First-principles data

K2MgV2O7 (P4_2/mnm); r2SCAN meta-GGA; modulus of rigidity 17.8 GPa; E-modulus 46.5 GPa; negative ratio of transverse to axial strain 0.31; mass density 2.64 g/cm3; hydrostatic bulk modulus 39.1 GPa; universal elastic anisotropy (A_U) 0.57
Sr3PtAl3Ge2 (P-62m); r2SCAN meta-GGA; ⟨V_Bader⟩(Sr) 18.3 Å3; ⟨V_Bader⟩(Pt) 37.4 Å3; ⟨V_Bader⟩(Al) 15.8 Å3; ⟨V_Bader⟩(Ge) 33.0 Å3